## KMgAs in P4/nmm
HSE06 results
computed band gap: 1.92 eV

## PtSc<sub>3</sub>Zn<sub>2</sub> in P-3m1, no. 164, element: Pt
r2SCAN, harmonic results
root-mean-square displacement of Pt along one axis at 298 K by r2SCAN: 0.109 Å

## BaO<sub>4</sub>Sr<sub>3</sub> in Pm-3m, no. 221
r2SCAN results
electronic permittivity by r2SCAN: 3.62

## As<sub>2</sub>O<sub>9</sub>Zr<sub>2</sub> in C2/m, no. 12
r2SCAN results
formation energy: -2.46 eV/atom

## Hg3SeF4 in Cc
HSE06 results
computed least direct gap: 2.81 eV

## LaNi2GeSb in P4/nmm
r2SCAN+rVV10 results
formation energy: -0.78 eV/atom

## BaN<sub>2</sub>Th in P6<sub>3</sub>/mmc, no. 194
r2SCAN results
lattice thermal conductivity in its best direction at 300 K by the Boltzmann equation in r2SCAN: 4.73 W/(m K)

## CaCuRh in Pnma, no. 62
r2SCAN results
density: 6.31 g/cm³
energy above competing phases: 184 meV/atom
cohesive energy: 3.97 eV/atom
states at Fermi level: 0.58 per eV per atom